a 5-atom Cu cluster on α-cristobalite SiO2(101) with 2.4 OSiMe3 and 2.4 OH per nm², unreacted with the surface by PBEsol (remark: the same calculation in r2SCAN+rVV10 missed its lab check; may include a change of the surface itself; an atom lies within the surface; the flat form isn't level) → energy of the heaped or upright form less the flat-lying form -1.20 eV